First-principles data

Within PBEsol, Al₂Au₂Sr in I4/mmm is found to have an E_f of -0.66 eV/atom.
Ga₂GeO₅ in Cmcm was studied in optPBE-vdW (remark: doubtful: it includes the strain energy of another functional's geometry), where its E_f equals -1.86 eV/atom.
Within PBEsol, InGa2AlSb4 in Amm2 is found to have an E_f of -0.09 eV/atom.
Within HSE06, Cu₂Rh in C2/m (remark: doubtful: it includes the strain energy of another functional's geometry) is found to have an E_f of 0.10 eV/atom.
Within PET-OMat-S (machine-learned potential), CuAg in Pmmn is found to have an E_f of 0.12 eV/atom.
Within AM05, pirquitasite (AZTS) in I4̄ is found to have an E_f of -0.35 eV/atom.
Within LDA, double perovskite F₆GaK₂Na is found to have an E_f of -3.04 eV/atom.
Within HSE06, Mg2CuSi2 in P4/mbm is found to have an E_f of -0.02 eV/atom.
N₂WZn in P6₃/mmc was studied in PET-OMAD-S (machine-learned potential), where its E_f equals -0.43 eV/atom.
GeSi₂Sn₃ in Imm2 was studied in r2SCAN+rVV10, where its E_f equals 0.13 eV/atom.
RuSi4P4 in P1 was studied in SOGGA11, where its E_f equals -0.45 eV/atom.
Within r²SCAN, Cd3AlB8 in P6/mmm is found to have an E_f of 0.34 eV/atom.
Within WC, LaMoN3 in Ama2 (remark: doubtful: it includes the strain energy of another functional's geometry) is found to have an E_f of -0.97 eV/atom.
Fr2MnCl6 in Fm-3m was studied in HSE06, where its E_f equals -1.53 eV/atom.
AlGeS in R-3m was studied in PET-OMat-S+D3(BJ) (machine-learned potential), where its E_f equals -0.60 eV/atom.
Ag₆AsPS₈ in Pm was studied in r2SCAN+D4, where its E_f equals -0.26 eV/atom.
Within LDA, Na3ClBr2 in P-3m1 is found to have an E_f of -1.98 eV/atom.
Ag2BiGaS4 in I-4 was studied in PBEsol, where its E_f equals -0.33 eV/atom.
Al₂CuIr in Fm3̄m was studied in vdW-DF3-opt2, where its E_f equals -0.57 eV/atom.
MgO₅Sr₄ in I4/mmm was studied in r²SCAN, where its E_f equals -2.83 eV/atom.
Within PBEsol, AlScZn₄ in F4̄3m is found to have an E_f of -0.14 eV/atom.
MoSi2-type PdTi₂ was studied in PET-OMAD-S (machine-learned potential), where its E_f equals -0.47 eV/atom.
AlNaSSe in C2 was studied in LDA (remark: doubtful: it relaxed to a cell whose proportions differ from the given one's by over 8%), where its E_f equals -1.15 eV/atom.
Within r²SCAN, MoPt₃ in R3̄m is found to have an E_f of -0.18 eV/atom.